We ran HSE on Ga-on-Al substitutional defect near the amorphous Al2O3/amorphous InGa3Zn2O8 heterointerface (5.1 Å from interface 1 in a-Al2O3, coordinated by 6 O) (remark: one site in one model; this method missed its lab check) and found that its (+1/0) charge transition level above the VBM of amorphous InGa3Zn2O8 is 1.00 eV, its (+1/0) charge transition level below the CBM of amorphous InGa3Zn2O8 is 1.86 eV, its (+1/0) charge transition level above the VBM of amorphous Al2O3 is 0.65 eV and its (+1/0) charge transition level below the CBM of amorphous Al2O3 is 4.79 eV. We ran TASK on an O vacancy with 2 N in place of 2 O beside it near the interface of amorphous HfO2 on amorphous InGa3Zn2O8 (within non-crystalline HfO2, 0.2 Å from interface no. 1) (remark: one site in one model; a metastable level in HSE06; the glass itself may hold the carrier; a nearby site is lower; a lower state of another sort isn't counted; includes a wider rearrangement of the stack; the same calculation in HSE06 missed its lab check) and found that its (+5/+4) charge transition level above the VBM of amorphous InGa3Zn2O8 is 0.82 eV.